DFT results

r2SCAN predicts that trigonal GeSi5 in P-3m1, no. 164 ([0001] axis strained uniaxially by -1%) has a min. optical phonon freq. at Γ (imag. as negative) of 61.61 cm⁻¹.